Calculated properties

- Lu2YN3 (#71): PBE (remark: doubtful) ΔHf -1.73 eV/atom
- Al3N2P (#156): LDA (remark: doubtful: it includes the strain energy of another functional's geometry) ΔHf -1.04 eV/atom
- Ca2Y2CBi2 (#187): PET-MAD-S 1.6 (machine-learned potential) ΔHf -0.52 eV/atom
- Sn4SSe2Te (Pmmm): LDA (remark: doubtful: it includes the strain energy of another functional's geometry) ΔHf -0.40 eV/atom
- Si4C3Ge (#160): rev-vdW-DF2 ΔHf 0.03 eV/atom
- GaAl4P5 (Imm2): PBEsol ΔHf -0.54 eV/atom
- CoCuAl2 (#123): PBE (remark: doubtful: it includes the strain energy of another functional's geometry) ΔHf -0.39 eV/atom
- Sn3SSe2 (#65): PET-MAD-S 1.6 (machine-learned potential) ΔHf -0.41 eV/atom
- LiTlIn2C2 (P-6m2): PET-MAD-S 1.6 (machine-learned potential) ΔHf 0.31 eV/atom
- LiIn (#166): PBEsol+SOC ΔHf -0.20 eV/atom
- PbSnZnS3 (#107): PET-OMAD-S (machine-learned potential) ΔHf -0.48 eV/atom
- Ag2CuAl (#119): PBEsol ΔHf -0.08 eV/atom
- LuO2 (#129): PBEsol ΔHf -2.82 eV/atom
- In8N5As3 (#6): LDA ΔHf -0.05 eV/atom
- GaAlO3 (Pm-3m): PBEsol (remark: doubtful: it includes the strain energy of another functional's geometry) ΔHf -1.71 eV/atom
- PbMg3Se2Te2 (#160): PET-MAD-S 1.6 (machine-learned potential) ΔHf -1.03 eV/atom
- Pb3Si4C3Ge4 (R3m): PBEsol (remark: doubtful: it includes the strain energy of another functional's geometry) ΔHf 0.52 eV/atom
- TaNbCN (P3m1): r2SCAN ΔHf -0.52 eV/atom
- Cd3Pb2SiCl18, isolated sheet: PET-MAD-S 1.6+D3(BJ) (machine-learned potential) ΔHf -1.11 eV/atom
- Mn2Co2Ta2O9 (#165): PBE+U ΔHf -2.37 eV/atom
- TaIr3O8 (#65): PBEsol (remark: doubtful: it includes the strain energy of another functional's geometry) ΔHf -1.37 eV/atom
- In5GaAl2P6Sb2 (#6): r2SCAN ΔHf -0.33 eV/atom
- In2Al3As2Sb3 (#8): PET-OMat-S (machine-learned potential) ΔHf -0.21 eV/atom
- Hf2S3Se (P3m1): LDA (remark: doubtful: it includes the strain energy of another functional's geometry) ΔHf -1.60 eV/atom